compound  symmetry  functional  result
monoclinic Rb$_{2}$Ag(CO$_{3}$)$_{2}$  C2/m  r²SCAN shifted to the HSE06 gap  direct optical absorption onset E$_{onset}$ at 10 μm⁻¹ 1.83 eV; photovoltaic efficiency limit of a 0.5 μm film from direct optical transitions 25.4 %
orthorhombic ScZrAg  Cmcm  r²SCAN  V$_{zz}$ at the Sc nucleus -2.16 ×10²¹ V/m²; asymmetry parameter of the electric field gradient at Sc 0.16; size of the Sc NMR quadrupolar coupling C$_{Q}$ 11.5 MHz; max. NQR freq. (Sc) 2.45 MHz; V$_{zz}$ at the Zr nucleus 7.42 ×10²¹ V/m²; asymmetry parameter of the electric field gradient at Zr 0.48